[DFT-r2SCAN] Ta2AlC (No. 194), point defect K(Al): K site moment, m(K) = 0 μ_B, trace of the relaxation volume tensor = 12.2 Å3, shortest K-Ta interatomic distance = 2.94 Å, shortest K-Al interatomic distance = 3.12 Å